Calculated properties

gaseous HfH2F2, name: difluorodihydridohafnium; binary-encounter-Bethe (BEB) theory on Hartree-Fock orbitals with an ωB97M-V threshold (remark: not checked against measurements; Hartree-Fock's electronic state may differ from DFT's); total electron ionization cross section at 12 eV: 0.0711 Å²; total electron ionization cross section at 15 eV: 0.657 Å²; total electron ionization cross section at 20 eV: 1.81 Å²; total electron ionization cross section at 30 eV: 3.85 Å²; total electron ionization cross section at 50 eV: 5.55 Å²; total electron ionization cross section at 70 eV: 6.16 Å²